At the r2SCAN meta-GGA level, Chevrel-phase MgMo3Se4 (P-1) shows a hole eff. mass (12° from [01−1]) of 1.4 m0, a hole eff. mass (8° from [111]) of 2.3 m0 and a hole eff. mass (23° from [10−1]) of 2.8 m0.

According to r2SCAN meta-GGA, Rh2Ir (P-3m1) has an ε1 at 633 nm of -34 and an imaginary relative permittivity (2nk) at 633 nm of 37.